Simulation summary

At the HSE06 level, yttrium oxysulfide (space group No. 71) shows a formation enthalpy of -3.31 eV per atom. At the r2SCAN+rVV10 level, PtSnS<sub>4</sub> (space group No. 166) shows a formation enthalpy of -0.47 eV per atom.